r2SCAN predicts that WMn2B4 in Immm has a colour CIELAB (L*) of 78, a colour CIELAB (a*) of 1, a colour CIELAB (b*) of 2 and a colour CIELAB (C*) of 2.

r2SCAN gives ZnGa3Al4 in Pmna an absorption of a small sphere in water (400 to 700 nm) of 2.1 μm²/μm³ and an absorption of a small sphere in water (700 to 1350 nm) of 0.71 μm²/μm³.

r2SCAN gives Mg3Ag2Zn in P4/mmm a unscreened plasma energy of free electrons of 7.76 eV, a least unscreened plasma energy over polarisations of 7.40 eV, a lowest plasmon of 9.10 eV, a plasmonic quality −ε1/ε2 at 633 nm of 1.6, a sunlight absorbed by an opaque piece of 17 % and a daylight through a 10 nm film of 20 %.

r2SCAN predicts that MoCr7 in R-3m has a volume of 13.3 Å³/atom.